Calculated properties

When a neutral Ba atom interacting with a neutral Tl atom in vacuum (lowest state found, impact parameter b = 0, vs. Ecm) is calculated with scalar-relativistic r²SCAN (remark: not checked against measurements; lacks spin-orbit coupling, which matters here), the distance of closest approach (at 1 eV) is 2.439 Å, the distance of closest approach (at 3 eV) is 2.263 Å, the distance of closest approach (at 10 eV) is 1.962 Å, the distance of closest approach (at 30 eV) is 1.653 Å and the distance of closest approach (at 100 eV) is 1.322 Å.